Computed values

Compound & Space group & System & Method & Remark & Initial-state S 2p binding-energy shift from the perfect crystal (one atom 0.9 Å from the defect's centre) [eV] & Initial-state S 2p binding-energy shift from the perfect crystal (mean over 2 atoms 2.5 Å from the defect's centre) [eV] & Initial-state S 2p binding-energy shift from the perfect crystal (one atom 3.1 Å from the defect's centre) [eV] & Initial-state S 2p binding-energy shift from the perfect crystal (one atom 3.4 Å from the defect's centre) [eV] & Initial-state Mo 3d binding-energy shift from the perfect crystal (mean over 2 atoms 3.6 Å from the defect's centre) [eV] & Initial-state S 2p binding-energy shift from the perfect crystal (mean over 2 atoms 3.9 Å from the defect's centre, the lower in value of 2 sorts there) [eV] \\
\hline
molybdenite (MoS2) & P6_3/mmc & Nb_Mo-H_i associate, 2H polytype, experimental lattice constants, charge state 0 & r²SCAN & such values missed their lab check, which had only other elements & 1.22 & -0.30 & -0.24 & 0.07 & -0.14 & -0.33 \\